Compound; Space group; Method; Result
La(SH)S; P21/m; r2SCAN meta-GGA; "electron effective mass along [10−1] 1.5 mₑ; electron effective mass at 19° from [101] 2.0 mₑ; me* along b 6.1 mₑ"
LaNiZn₂; Cmcm; r2SCAN meta-GGA; "EFG tensor eigenvalue Vzz for La -7.56 ×10²¹ V/m²; ηQ(La) 0.18; magnitude of CQ(La) 37.7 MHz; highest NQR transition frequency for La 8.04 MHz; EFG tensor eigenvalue Vzz for Ni 9.51 ×10²¹ V/m²; ηQ(Ni) 0.05"
KPuSn₂Cl₈; P-1; r2SCAN+rVV10; electron effective mass m* 11.00 mₑ
Mg5TeSe4; I-4m2; r2SCAN+rVV10 shifted to the HSE06 gap; "ordinary-ray index of refraction at a wavelength of 589 nm 2.23; refractive index nc at 589 nm 2.24"